Sc4Pd4Ag3Au [Imm2]; r²SCAN; mass density 8.840 g/cc; mean distance to the closest neighbouring atom 2.795 Å; lattice parameter a 4.876 Å; b lattice parameter 9.759 Å; c lattice constant 8.890 Å; mean Ag–neighbor distance (10 nearest neighbors) 2.893 Å
ScRhNiGa [F-43m]; r²SCAN; mass density 8.050 g/cc; mean distance to the closest neighbouring atom 2.645 Å; lattice parameter a 6.109 Å; mean Ga-site bond distance (CN = 8) 2.645 Å
Mg2CdO3 [Cmcm]; r²SCAN; mass density 5.350 g/cc; mean distance to the closest neighbouring atom 2.091 Å; lattice parameter a 4.459 Å; b lattice parameter 13.16 Å; c lattice constant 4.421 Å; mean Cd-site bond distance (CN = 6) 2.267 Å
ordered Zr1.5Ti0.5N2O [Amm2]; r²SCAN; mass density 4.035 g/cc; mean distance to the closest neighbouring atom 1.966 Å; lattice parameter a 5.585 Å; b lattice parameter 5.587 Å; c lattice constant 10.80 Å; mean Zr–neighbor distance (5 nearest neighbors) 2.109 Å